DFT results

beta-beryllium oxide / a fit to the RPA's screening (on r2SCAN's bands) / inverse range of the screening: 1.53 Å⁻¹
SiAs4Se8 (No. 81) / a fit to the RPA's screening (on r2SCAN's bands) / inverse range of the screening: 1.18 Å⁻¹
fersmite (calcium metaniobate) / a fit to the RPA's screening (on r2SCAN's bands) / inverse range of the screening: 1.41 Å⁻¹
Li2SnTeO6 (No. 34) / a fit to the RPA's screening (on r2SCAN's bands) / inverse range of the screening: 1.43 Å⁻¹